orthorhombic K2O2Sr (space group Pbcn), elements: metals / HSE06 / minimum site-exchange energy of two unlike atoms 0.33 eV